Computed values

formula, space group, case, method, result
hexagonal RbKNaP, P6₃mc, -, PET-OMat-S (machine-learned potential), wavenumber of the lowest-lying optical phonon at the Brillouin zone centre (negative if imaginary) 51.69 cm⁻¹
orthorhombic ordered PbGe₀.₂₅Sn₀.₇₅, Cmm2, +2.4% uniaxial strain along [001], r2SCAN meta-GGA, wavenumber of the lowest-lying optical phonon at the Brillouin zone centre (negative if imaginary) 13.71 cm⁻¹
cubic CaMgGe, F4̄3m, -, GGA-PBEsol, wavenumber of the lowest-lying optical phonon at the Brillouin zone centre (negative if imaginary) 207.0 cm⁻¹; double refraction (ne − no) 0.000
tetragonal HfIn₂Ga, I4̄m2, on the lattice of HfIn2Al, PET-OMat-S (machine-learned potential), wavenumber of the lowest-lying optical phonon at the Brillouin zone centre (negative if imaginary) 62.65 cm⁻¹